ZnHg2Cd2Se5 [Imm2, orthorhombic] was studied in Stillinger-Weber (force field) (remark: without LO-TO splitting), where its highest phonon wavenumber at q = 0 (without LO–TO splitting) equals 303 cm^-1. Within GGA-PBEsol, GaHg2CuSe3S [Cm, monoclinic] is found to have a bulk modulus K of 62 GPa. Within PET-MAD-S 1.6 (machine-learned potential), Bi2SrO6 [P-31m, trigonal] (+4.5% isotropic strain within the (10-10) plane) is found to have a minimum optical phonon frequency ω_min at the Γ point (imaginary modes negative) of 76.27 cm^-1. B2ClBr5 [Pm] (at 4 GPa) was studied in HSE06+D3, where its calculated E_g^dir equals 4.732 eV. Ga4PAs2Sb [I-4, tetragonal] was studied in r2SCAN+rVV10, where its E_form equals -0.37 eV per atom. Within r²SCAN, Ga2InBSb3P [Cm, monoclinic] (remark: without LO-TO splitting) is found to have a highest phonon wavenumber at q = 0 (without LO–TO splitting) of 563 cm^-1. Ir2YB2 [Fddd, orthorhombic] was studied in MACE-MPA-0 (machine-learned potential) (remark: doubtful: it relaxed to a cell whose proportions differ from the given one's by over 8%), where its E_form equals -0.75 eV per atom. antimonic oxide [Fdd2, orthorhombic] (+1% isotropic strain within the (001) plane) was studied in r2SCAN+D3(BJ)-ATM, where its mean high-frequency relative permittivity equals 3.961 and its mean long-wavelength refractive index equals 1.990. As measured, unstrained Sb2O5 (C2/c) has a refractive index of 2 (at 589 nm). Ga3AlN3As [P3m1] (+3.6% shear strain between [1-100] and [11-20]) was studied in GGA-PBEsol, where its density of electronic states g(E) within roughly 0.2 eV on either side of the Fermi level equals 0.146 states/eV per atom and its shear component of the stress tensor equals 2.736 GPa. Within mBEEF, Pt2FePd5 [I4/mmm] (remark: doubtful) is found to have a formation energy referenced to the Pm-3m phases of PtPd3 and PtFe3 of -80.96 meV atom⁻¹. GaAl3N3P [Amm2] was studied in HSE, where its minimum optical phonon frequency ω_min at the Γ point (imaginary modes negative) equals 115.1 cm^-1. Within r²SCAN, Ru7Nb [Fmm2, orthorhombic] is found to have an average volume per atom of 14.0 Å^3/atom. Within GGA-PBEsol, SnHf3O8 [I-42m, tetragonal] (+3.6% isotropic strain within the (001) plane) is found to have a calculated E_gap of 3.09 eV. Au4ScZr3 [I4mm, tetragonal] was studied in r²SCAN, where its minimum optical phonon frequency ω_min at the Γ point (imaginary modes negative) equals 63.67 cm^-1. Within GGA-PBEsol, Co2WSi2 [Fmmm] is found to have a density of electronic states g(E) within roughly 0.4 eV on either side of the Fermi level of 0.725 states/eV per atom. Within r²SCAN, Co4Zn [I4/m] (at 16 GPa) is found to have a magnetic moment of 1.36 μ_B/atom. Within PET-OMAD-S (machine-learned potential), Zn2ScLa [Fm-3m, cubic] is found to have an E_form of -0.29 eV per atom. Within GGA-PBEsol, Mo2Ta [Cmmm, orthorhombic] is found to have an intrinsic resistivity at 300 K of 4.3 μΩ cm. Within GGA-PBEsol, Al2GaB2N5 [Cm, monoclinic] ([001], [010] shear strain component = +3.6%) (remark: without LO-TO splitting) is found to have a highest phonon wavenumber at q = 0 (without LO–TO splitting) of 995 cm^-1. WCaS4 [I4_1/a, tetragonal] was studied in r²SCAN, where its average volume per atom equals 24.4 Å^3/atom. InGa2Al2P5 [Imm2] was studied in r²SCAN, where its average volume per atom equals 21.3 Å^3/atom. Rh5Zn [Cmmm] was studied in PET-OMAD-S (machine-learned potential) (remark: without LO-TO splitting), where its highest phonon wavenumber at q = 0 (without LO–TO splitting) equals 229 cm^-1. NiCuRu2 [P4mm, tetragonal] was studied in MACE-MPA-0 (machine-learned potential), where its Hill shear modulus equals 100.2 GPa, its polycrystalline Young's modulus (Hill) equals 258.9 GPa, its C11 equals 350.7 GPa, its C12 equals 110.9 GPa, its C13 equals 171.8 GPa and its C33 equals 262.9 GPa. Al2ZrO5 [Cmcm] (+0.5% biaxial strain in the (001) plane) was studied in GGA-PBEsol, where its average volume per atom equals 11.2 Å^3/atom.